First-principles data

the gas-phase reaction GaCl2(NEtMe) → GaCl2(NHMe) + C2H4 by ωB97M(2)//PBE0-D3(BJ) (remark: not checked against measurements) → single-step barrier height in enthalpy at 298 K 309.1 kJ mol⁻¹
OH-terminated m-HfO2(-111) (terminal OH: 2.3 nm⁻², bridging OH: 2.3 nm⁻²), Hf atom (in Cl2Hf; bonded to 2 Cl, and to 2 O of the surface) of the adsorbed product of the step O-H* + O-HfCl3* → (O)2HfCl2* + HCl (earlier: HfCl4 binds at O-H and loses Cl as HCl), adsorbed at a surface density of 0.76 × 10¹⁴ per cm² by r²SCAN ΔSCF on r²SCAN+rVV10 geometries (remark: its lab check passed, but had no case like this; the product may have lower forms; less sure for a transition metal in a compound) → Hf 4f7/2 core-level shift with respect to the substrate line 0.41 eV, Hf 4f7/2 core-level shift excluding final-state screening, relative to the same line of the substrate 0.10 eV, final-state contribution to the Hf 4f7/2 core-level shift relative to the substrate peak 0.31 eV
Sb in place of one Si atom in the top plane of the Si-terminated IrSi(011) surface, axes b < a < c by RPBE on rescaled rev-vdW-DF2 geometries (remark: the same calculation in rev-vdW-DF2 missed its lab check on pure metals) → ΔE_sub (Sb from SbH3(g) − 3/2 H2(g), Si to Si(s)) -1.14 eV
a-InGaZnO4, Zn atom (bonded to 4 O; 2.98 Å from the defect) at an O vacancy (charge +2; the missing O was bonded to 2 Ga and 1 Zn; nearest metals Ga at 2.1 Å, Zn at 2.2 Å, Ga at 2.6 Å, Zn at 3.0 Å and In at 3.2 Å) by r2SCAN (remark: not checked against measurements; a learned potential made the glass; without the cell's charged background, about 0.2 eV higher per unit of positive charge; with the core hole its sign may differ) → Zn 1s XPS binding energy shift (initial-state approximation) referenced to the mean of all Zn sites in the defect-free film 0.30 eV, initial-state chemical shift of the Zn 1s XPS binding energy from the same atom's defect-free value 0.10 eV
Fe_W point defect in suspended monolayer 2H-WSe2 by r²SCAN+rVV10 (remark: such values missed their lab check) → (-/2-) thermodynamic transition level above the valence band edge 2.01 eV, (-/2-) thermodynamic transition level below the conduction band edge -0.31 eV, vacuum-referenced (-1/-2) charge transition level -3.34 eV
hydrogen loss from adsorbed SiHF3 (SiHF3* → SiF3* + H*) on the Ni/Si-terminated NiSi(010) slab with bulk axes b < a < c by harmonic transition-state theory on RPBE//rev-vdW-DF2 (remark: the reactant is unbound in this method, so this means little) → log10 of the forward rate constant in s⁻¹ at 200 °C 13.0, log10 of the forward rate constant in s⁻¹ at 300 °C 13.1, log10 of the forward rate constant in s⁻¹ at 400 °C 13.1
bixbyite yttrium sesquioxide, (v_O–v_O) defect complex, charge -1, spin 1/2, about C2 symmetry, nucleus: Y with 6 O at 2.24 to 2.38 Å, 3.95 Å from the atom with the most spin, mean of 2 alike by HSE06 → Voronoi spin population of the atom 0.053 electrons, PAW-sphere s spin population of the atom 0.001 electrons, p-orbital spin population in the atom's PAW sphere 0.008 electrons, d-orbital spin population in the atom's PAW sphere 0.026 electrons, f-orbital spin population in the atom's PAW sphere 0.002 electrons
the aqueous cleavage of the Si-C bond of Si(OH)3-CH3 (a cluster model of a low-k organosilicate) by water, 3 further explicit waters, in pure water, an alternative to the lowest path found, direct path with no adduct by ωB97M-V/SMD//B3LYP-D4 (remark: this method missed its lab check) → Δ‡G at 25 °C (greatest increase from the reactants or any preceding local minimum) 209.2 kJ mol⁻¹
a-In–Ga–Zn–O with cation ratio In:Ga:Zn = 2:1:2, Zn atom (bonded to 4 O; 3.15 Å from the defect) at an O vacancy holding two H (charge +2; as one H on metal and a hydroxyl; the missing O was bonded to 2 In, 1 Ga and 1 Zn; nearest metals Zn at 1.9 Å, In at 2.2 Å, Ga at 2.4 Å, In at 2.6 Å and Zn at 3.2 Å) by HSE06 on r²SCAN geometries (remark: such values missed their lab check; a learned potential made the glass; the sign means little, as η is near 1) → QCC C_Q for Zn-67 -22.3 MHz
amorphous indium zinc oxide with an atomic In:Zn ratio of 5:1, In atom (bonded to 5 O at 2.00 to 2.24 Å), pristine, quenched model 2 by r²SCAN with semicore states (remark: such values missed their lab check, which had only other elements; a learned potential made the glass) → C_Q(¹¹⁵In) -223 MHz
β-trisilicon tetranitride, C_Si defect, charge state -2 by r2SCAN (remark: such values missed their lab check; the frozen core may make Si's shifts 10 to 20% too large) → initial-state Si 2p core-level binding energy shift relative to the pristine crystal for an atom 3.4 Å from the defect center -0.87 eV, initial-state Si 2p core-level binding energy shift relative to the pristine crystal for an atom 3.7 Å from the defect center -1.96 eV, initial-state Si 2p core-level binding energy shift relative to the pristine crystal for an atom 3.9 Å from the defect center -1.90 eV
hole-induced peroxide defect (self-trapped holes, net charge +2) in amorphous In-Ga-Zn oxide of atomic ratio In:Ga:Zn = 5:1:6, on atoms within a few Å of an O site at the VBM, initial O–Zn bond lengths 1.87, 1.87 and 1.93 Å, E_F at the CBM, relative to the pristine film by DD-PBE0 (remark: a learned potential made the glass; not checked against measurements, and a related check on crystals missed; one site in one model) → energy of formation for charge state +2 3.51 eV
bare Mo(110), surface Mo atom (bonded to 10 Mo, and to Cl of the adsorbate; level with the adsorbate-free surface's top heavy atom; one of 6 alike) beside reacted PCl3 (split into P (on Mo) and 3 × Cl (on Mo)), coverage 0.89 per nm² by r²SCAN ΔSCF on r²SCAN+rVV10 geometries (remark: its lab check passed, but had no case like this; other products may be lower) → E_B(Mo 3d5/2) (E_F = 0, calibrated to one experimental line) 227.74 eV, Mo 3d5/2 core-level shift with respect to the substrate line -0.16 eV, Mo 3d5/2 core-level shift excluding final-state screening, relative to the same line of the substrate -0.07 eV, final-state contribution to the Mo 3d5/2 core-level shift relative to the substrate peak -0.09 eV
Ir(CH2CHCH2)* + O* → Ir(CH2CCH2)* + OH* on Ir(211) by rev-vdW-DF2 (remark: this method missed its lab check) → E_a relative to separately adsorbed reactants 1.69 eV
diamond cubic Si (space group Fd-3m), B on Si's site next to interstitial Cr, in its lowest form at each charge by HSE06 → formation energy relative to the unstrained crystal at -1.5% hydrostatic volume strain, defect charge 0 -80 meV, formation energy relative to the unstrained crystal at +1.5% hydrostatic volume strain, defect charge 0 76 meV, E_f(ε) − E_f(0) for charge state q = 0, biaxial strain ε = -2% in the (001) plane, most favorable orientation -139 meV, E_f(ε) − E_f(0) for charge state q = 0, biaxial strain ε = +2% in the (001) plane, most favorable orientation 123 meV, formation enthalpy change of the defect in charge state 0 with uniaxial loading along [110] to -1% strain, preferred orientation -41 meV, formation enthalpy change of the defect in charge state 0 with uniaxial loading along [110] to +1% strain, preferred orientation 20 meV
uncovered (110) face of tungsten, C atom (in C2H5O; bonded to 3 H and C) of reacted Si(OEt)4 (split into C6H15O3Si (on W) and C2H5O (on W)), adsorbed at a surface density of 0.88 × 10¹⁴ per cm² by r²SCAN ΔSCF on r²SCAN+rVV10 geometries (remark: its lab check passed, but had no case like this; other products may be lower) → E_B(C 1s) (E_F = 0, calibrated to one experimental line) 284.95 eV
aqueous-phase ligand substitution step [Pd(H2O)4]²⁺ + C2H3N3 ⇄ [Pd(C2H3N3)(H2O)3]²⁺ + H2O, ligand, in any protonation state: 1,2,4-triazole by ωB97M-V/SMD//B3LYP-D4 with 12 explicit outer waters (remark: this method missed its lab check; the method's mean absolute error on like measurements is 1.8 log units; a structure keeps a stray imaginary mode) → log K for binding at 25 °C 8.9, standard free energy of reaction (ΔG°_r, 25 °C) -50.9 kJ mol⁻¹
a-In–Ga–Zn–O with cation ratio In:Ga:Zn = 1:3:6, O atom (bonded to 2 Ga and 1 Zn; 2.89 Å from the defect) at an O vacancy holding two H (charge 0; as two H on metals; the missing O was bonded to 1 Ga and 3 Zn; nearest metals Zn at 2.0 Å, Zn at 2.1 Å, Ga at 2.6 Å, Zn at 2.8 Å and Zn at 3.3 Å) by r2SCAN (remark: such values missed their lab check; a learned potential made the glass) → ¹⁷O quadrupolar coupling constant C_Q 5.61 MHz, η_Q 0.75
amorphous gallium zinc oxide with an atomic Ga:Zn ratio of 1:5, Ga atom (with a share of the trapped electrons; neighbours O at 1.82, 1.89 and 2.00 Å; nearest metal Zn at 2.39 Å; 3.39 Å from the defect) at interstitial H (charge -1; as a hydroxyl; nearest metals Ga at 2.4 Å, Zn at 2.5 Å, Zn at 2.5 Å, Zn at 2.6 Å and Zn at 3.0 Å) by r2SCAN (remark: not checked against measurements; a learned potential made the glass; it may ionize in a larger cell; metals trap two of the electrons, and in HSE06 such forms are almost never as stable as charge +1; includes a lasting rearrangement of the glass; without the cell's charged background, about 0.2 eV higher per unit of positive charge; with the core hole its sign may differ) → Ga 1s XPS binding energy shift (initial-state approximation) referenced to the mean of all Ga sites in the defect-free film -0.01 eV, initial-state chemical shift of the Ga 1s XPS binding energy from the same atom's defect-free value -0.42 eV
GaAs (gallium monoarsenide), Sb_Ga defect, q = +2, defect density 1×10²⁰ cm⁻³, without phonon-carrier scattering by r²SCAN + T-matrix and Boltzmann transport (remark: this method missed its lab check on dopants that give free carriers; the change in the bonds probably reaches beyond the atoms calculated) → mode-averaged phonon scattering rate at 0.5 THz due solely to defect-induced mass disorder 0.0064 ns⁻¹, mode-averaged phonon scattering rate at 1 THz due solely to defect-induced mass disorder 0.14 ns⁻¹, mode-averaged phonon scattering rate at 1.5 THz due solely to defect-induced mass disorder 1.6 ns⁻¹, mode-averaged phonon scattering rate at 2 THz due solely to defect-induced mass disorder 16 ns⁻¹, mode-averaged phonon scattering rate at 3 THz due solely to defect-induced mass disorder 11 ns⁻¹, mode-averaged phonon scattering rate at 4 THz due solely to defect-induced mass disorder 2.5 ns⁻¹
CH3CH2CH3 on the silicon-terminated (021) surface of C49-phase TiSi2 (lattice parameters a < c < b) by r²SCAN+rVV10//rev-vdW-DF2 (remark: the same calculation in rev-vdW-DF2 missed its lab check) → E_ads (negative if bound) -0.28 eV, E_form using CH4 gas and H2 gas as references 1.23 eV
dissociative ionization of gaseous YOBr into YBr + O⁺ + 2 e⁻ by electron impact by B2GP-PLYP-D3(BJ)//ωB97X-D3(BJ) (remark: not checked against measurements) → minimum energy thermochemically required for the reaction at 0 K 20.33 eV
MoSi2 (moly disilicide) (space group No. 139), randomly distributed O interstitials, 3.2 defects per 100 lattice sites by r²SCAN on PBEsol geometries → approximate Mo share of the projected DOS at the Fermi level 80 %, approximate Si share of the projected DOS at the Fermi level 19 %, approximate O share of the projected DOS at the Fermi level 1 %
HexSH adsorbed on α-cristobalite SiO2(101) with 2.4 OSiMe3 and 2.4 OH per nm², coverage 0.61 per nm², intact by RPBE-D3//r²SCAN+rVV10 (remark: not checked against measurements; one of several forms of this termination) → adsorption energy E_ads (negative = exothermic) -0.59 eV